Simulation summary

the transition state of the gas-phase oxidative addition Ir(acac)(CO)2 + SiH2Cl2 → IrH(SiHCl2)(acac)(CO)2, singlet path; acac: acetylacetonate
functional: ωB97X-D3(BJ)
magnitude of the imaginary vibrational frequency: 147 cm⁻¹
Hirshfeld charge of the first reactant fragment: 0.13 e

electron-attachment-induced O₂CH loss from gas-phase Mn(O₂CH)₂ giving Mn(O₂CH)⁻
functional: ωB97M-V//ωB97X-D3(BJ)
remark: not checked against measurements
0 K thermochemical limit for the reaction: 4.01 eV

single gas-phase pair of neutral O and Lu atoms, pair energy minus the sum of the isolated-atom energies, lowest state found
functional: scalar-relativistic PBE0
remark: not checked against measurements
pair interaction energy at an interatomic distance of 0.5 Å: 831.4 eV
pair interaction energy at an interatomic distance of 0.6 Å: 453.6 eV
pair interaction energy at an interatomic distance of 0.7 Å: 250.5 eV
pair interaction energy at an interatomic distance of 0.8 Å: 139.3 eV
pair interaction energy at an interatomic distance of 0.9 Å: 77.60 eV
pair interaction energy at an interatomic distance of 1 Å: 43.04 eV

Al7BN8 in Cm, Mg on Al's site, an ordered alloy, on the 4b site with 4 N neighbours at a mean 1.90 Å
functional: DFT-r2SCAN
distance between Mg and its nearest neighbor N in the +2 charge state: 1.91 Å
displacement of Mg from the lattice site in charge state +2: 0.28 Å